With r²SCAN, we obtain for Li2CrOBr5 (space group Cm) an average volume per atom of 27.3 Å3/atom.
Calculations on BaAl2S2Se2 (space group Cccm) with DFT-LDA yield a computed band gap of 3.08 eV.